Computed values

monoclinic MnSb$_2$S$_4$ (C2/m, No. 12), (001) in-plane biaxial strain of +1.5% by LDA+U -> net moment 0.71 μB/atom
ordered ZnGa$_{0.5}$Al$_{1.5}$O$_4$ (R-3m, No. 166) by DFT (PBEsol) -> shear modulus (Hill average) 97.84 GPa, Young's modulus (Hill average) 252.0 GPa, elastic constant C11 346.8 GPa, elastic constant C12 126.8 GPa, elastic constant C13 112.7 GPa
ordered In$_{0.75}$Ga$_{0.25}$Se$_{0.75}$S$_{0.25}$ (P3m1, No. 156), ε$_{biax}$ = +1% in the (0001) plane, all other strains zero by PBE0@PBE -> calculated smallest direct gap 1.539 eV
Al$_6$MoTi (Cmmm, No. 65) by PBEsol+SOC (remark: doubtful: it includes the strain energy of another functional's geometry) -> energy of formation -0.37 eV/atom
GaCuSe$_2$ (Pmn2$_1$, No. 31) by DFT (PBEsol) -> calculated band gap 0.00 eV; vs experiment: GaCuSe2 (chalcopyrite): band gap = 1.7 eV (direct, approximate)
tetragonal GeBiSbTe₄ (I-4m2) by PW91 -> volume 34.0 Å³/atom
NiPtCoFe (Pmm2, No. 25), uniaxial [010] strain of -0.8% by DFT (PBE) -> density of states within about 0.2 eV of the Fermi level 0.994 states/eV per atom, mean Fermi velocity 2.837 10⁵ m/s, spin polarisation near the Fermi level -60.38 %, largest spin moment on one atom 2.752 μB
rhombohedral Sb, ε$_{biax}$ = +2% in the (0001) plane, all other strains zero by DFT (PBE) -> energy relative to the unstrained cell 8.474 meV/atom, mean in-plane stress, positive in tension 2.091 GPa
wurtzite CuCl (P6$_3$mc, No. 186) by GW (G0W0 from LDA) -> calculated band gap 1.56 eV; vs experiment: CuCl (F-43m): band gap = 3.39 eV (low temperature, exciton energy plus binding energy, exciton spectroscopy)
ordered HfSn$_{0.5}$Si$_{0.5}$O$_4$ (Imm2, No. 44) by MACE-MPA-0 (machine-learned potential) -> energy of formation -2.91 eV/atom
HfSi$_3$C$_3$Sn (R3m, No. 160) by rev-vdW-DF2 -> density 6.266 g/cm³, mean distance to the nearest neighbour 2.046 Å, lattice constant a 3.122 Å, lattice constant c 39.32 Å, mean distance from the Hf site to its first shell of neighbours 2.809 Å
rock-salt CsF (Fm-3m), at 2 GPa by r2SCAN meta-GGA -> mean electron mass 0.57 m_e